First-principles data

H as an interstitial at the interface of NiSi0.5Ge0.5(010) on Si0.5Ge0.5(001), 0.81×10¹⁴ per cm²; DFT (r2SCAN) (remark: another sort of site lies lower; a nearly equal site gives another shift; the Fermi level reaches a band edge; an idealized interface; this method failed its lab check); n-SBH shift relative to the undoped interface 0.01 eV
monoclinic ZrO2 (110)/TiN (100) stack; r2SCAN+rVV10 (remark: an idealized interface; this method failed its lab check); relaxed-ion inverse interface capacitance 0.0 m²/F; EOT increase with ions allowed to relax 0.0 angstrom
Pm-3m ZrRu(111) on R-3c Al2O3(0001); r2SCAN+rVV10; shortest distance across the interface 2.38 angstrom; dipole potential step across the interface -0.07 eV
Ta (110)/rhombohedral BaTiO3 (11-20) stack; r2SCAN+rVV10 (remark: this method failed a lab check: work of separation); work of separation per unit area 2.20 J/m2
TiAl on Ga2AsP(001); r2SCAN with HSE06 band edges (remark: this method failed a lab check: a barrier's change between two contacts on one III–V crystal; this method failed a lab check: a barrier's change between two nitrides or other such compounds on Si or Ge); Schottky barrier height for electrons 0.75 eV; Schottky barrier height for holes 1.06 eV
Hf2Ga3/AlGaN2 (10-10) stack; r2SCAN with HSE06 band edges (remark: this method failed its lab check); Schottky barrier height for electrons 1.62 eV; Schottky barrier height for holes 2.56 eV
GaN/AlGaN (Al content 37.5%) interface, coherently strained to (0001)-oriented Al0.375Ga0.625N; HSE06 + SOC (remark: this method failed a lab check: barrier for holes); hole barrier from GaN into Al0.375Ga0.625N 0.328 eV
film of Ru3Ir on amorphous SiO2; DFT (r2SCAN) (remark: a learned potential made the glass); effective gate work function φm,eff 4.418 eV; Φm of the separated electrode 4.578 eV; work of separation W_sep without relaxation 0.771 J/m2
PtTe (0001) on top of SrUO4 (01-12); r2SCAN+rVV10 with HSE06 band edges (remark: this method failed a lab check: a barrier's change between two metals on one substrate); Schottky barrier height for electrons 1.25 eV; Schottky barrier height for holes 2.11 eV
P63mc CdS(11-20) on C2/c Nb2O5(111); r2SCAN+rVV10 with HSE06 band edges; hole barrier from CdS into Nb2O5 1.34 eV; electron barrier from Nb2O5 into CdS -0.57 eV
Te in place of Ge or Si at the interface of CoSi2(001) on Si0.5Ge0.5(001), 1.62×10¹⁴ per cm²; hybrid DFT (HSE06) (remark: a lone dopant may differ; an idealized interface; the same calculation in r2SCAN failed its lab check); ΦBn 0.47 eV; φB,p 0.46 eV
R3m BaTiO3(11-20) on Fm-3m CaF2(110); r2SCAN+rVV10; work of separation per unit area 1.14 J/m2; shortest distance across the interface 2.24 angstrom; dipole potential step across the interface 1.44 eV
amorphous Al0.9Sr0.1O0.88N0.38/GaN; dielectric-dependent PBE0 (remark: a learned potential made the glass); calculated energy gap of the insulator 5.076 eV
YSi/Si (111) stack, with C segregation; DFT (r2SCAN); energy per unit interface area 0.99 J/m2
Li2S (111)/SrSb2O6 (11-20) heterojunction; r2SCAN+rVV10 with HSE06 band edges; hole barrier from Li2S into SrSb2O6 2.26 eV; electron barrier from SrSb2O6 into Li2S 1.73 eV
Nb3Pb/Cd2SeTe (001) stack; DFT (r2SCAN); energy per unit interface area 0.41 J/m2
cubic CdS (110)/AlAs (110) heterojunction; r2SCAN+rVV10 (remark: this method missed its lab check); electron barrier from AlAs into CdS -1.07 eV
BaSn0.75Ti0.25O3/BiInO3 interface, coherently strained to (001)-oriented BiInO3; a dielectric-dependent hybrid + SOC (remark: this method failed a lab check: barrier for electrons); electron barrier from BaSn0.75Ti0.25O3 into BiInO3 0.071 eV
α-In2Se3 monolayer (tetrahedral In down) supported on Ni (100); r2SCAN+rVV10 (remark: the sheet didn't stay whole); ideal work of separation (unrelaxed) 3.786 J/m2; sheet-to-surface distance 1.73 angstrom; WF of the contact 5.095 eV; VL shift on addition of the two-dimensional layer 0.221 eV
YSn3 on Ge(001); r2SCAN with HSE06 band edges (remark: this method failed its lab check); Schottky barrier height for electrons 0.34 eV; Schottky barrier height for holes 0.31 eV
Rh (001) on top of β-gallia-structured Ga2O3 (010); r2SCAN+rVV10; separation between the metal and substrate slabs 1.52 angstrom
P-6m2 LiPd(10-10) on Ia-3 Ho2O3(110); r2SCAN+rVV10; shortest distance across the interface 1.78 angstrom; dipole potential step across the interface 1.43 eV
YAg (110)/Co2FeAl (110) stack; r2SCAN+rVV10; work of separation per unit area 2.94 J/m2; shortest distance across the interface 2.52 angstrom; ΔΦ (YAg relative to Co2FeAl) -1.41 eV
NaI (100)/LiZnN (100) stack; r2SCAN+rVV10; work of separation per unit area 0.18 J/m2; shortest distance across the interface 2.43 angstrom; dipole potential step across the interface -0.09 eV
V6Si5 (011)/trigonal Si3N4 (10-10) stack; r2SCAN+rVV10 (remark: this method failed a lab check: work of separation); work of separation per unit area 2.55 J/m2
AgTaO3/LaAl0.75Sc0.25O3 interface, coherently strained to (001)-oriented SrTiO3; a dielectric-dependent hybrid + SOC; hole barrier from AgTaO3 into LaAl0.75Sc0.25O3 0.585 eV; calculated energy gap of AgTaO3 3.285 eV; calculated energy gap of LaAl0.75Sc0.25O3 6.115 eV
CoCr2O4 (100)/NdOCl (001) heterojunction; r2SCAN+rVV10 with HSE06 band edges (remark: 4f levels left out); hole barrier from CoCr2O4 into NdOCl 0.72 eV; electron barrier from NdOCl into CoCr2O4 -1.37 eV
amorphous Hf0.6Ti0.4O2 on Si; r2SCAN with hybrid band edges (remark: a learned potential made the glass; this method failed its lab check); ΔEc (Hf0.6Ti0.4O2 relative to Si) 0.725 eV; ΔEv (hole barrier) 3.49 eV
LaCuOSe (102)/Si3Ge (110) [diamond structure (100)] heterojunction; r2SCAN+rVV10 with HSE06 band edges; hole barrier from LaCuOSe into Si3Ge -0.78 eV; electron barrier from Si3Ge into LaCuOSe 1.02 eV
β-W (100)/RbI (100) stack; r2SCAN+rVV10; shortest distance across the interface 2.87 angstrom; dipole potential step across the interface 1.56 eV
film of Nb on amorphous HfSiO4; DFT (r2SCAN) (remark: a learned potential made the glass; this method failed a lab check: effective work function on HfO₂); effective gate work function φm,eff 4.014 eV
La(001) on Ta2C(0001) (anti-CdI2 structure); r2SCAN+rVV10; interface separation energy 2.74 J/m2; work of adhesion (limited to the metal's work of cohesion) 1.68 J/m2; equilibrium wetting angle θeq 0 °; separation between the metal and substrate slabs 2.68 angstrom